Calculated properties

Within rev-vdW-DF2, the band of the O-H stretch of OH bonded to Si (one mode per cell) at the reacting site after the step O-H* + HfCp2Cl2 → O-Hf(C5H5)2Cl* + HCl on α-cristobalite SiO$_{2}$(101) slab bearing 4.9 single silanols (≡Si-OH) per square nanometer of surface (1.6 nm² cell) (remark: not checked against measurements; the product may have lower forms) is found to have an infrared intensity I$_{⊥}$ (per cell, field perpendicular to the surface plane) of 6.1 km/mol.
Within rev-vdW-DF2, the band of the C-C stretch of CH bonded to two C and Ir (mixed with the C-C stretch of C bonded to three C; one mode per cell) at the reacting site after the step Pt(MeCp)Me3 → Pt(MeCp)Me2* + Me* on bare Ir(111) (1.0 nm² cell) (remark: not checked against measurements; other bonds also changed, which the equation doesn't show; the product may have lower forms) is found to have an infrared intensity I$_{⊥}$ (per cell, field perpendicular to the surface plane) of 0.0 km/mol.